Simulation summary

With HSE06 on r2SCAN geometries, we obtain for a Ga atom (bonded to 4 O at 1.84 to 1.91 Å) in amorphous InGaZnO4 of low density (5.53 g/cm³) (defect-free, quenched sample 8) (remark: such values missed their lab check; a learned potential made the glass) a ⁷¹Ga quadrupole coupling constant (C_Q) of 12.9 MHz.